DFT results

A thallium substitutional (TlSi) in diamond cubic elemental silicon (Fd-3m) (charge 0, spin 1/2, about C3v symmetry, nucleus: Si with 4 Si at 2.35 to 2.36 Å, 5.82 Å from the atom with the most spin, mean of 3 alike) was studied in DD-PBE0 on HSE06 geometries (remark: probably depends on the cell's size), where its net spin within the atom's Voronoi cell equals 0.011 electrons.